With r2SCAN, we obtain for langbeinite-type K2Mg2Be3F12 a formation enthalpy of -3.56 eV atom⁻¹. Calculations on wollastonite-1A (CaSiO3) with HSE06 yield a calculated smallest direct band-gap energy Eg,dir of 6.82 eV.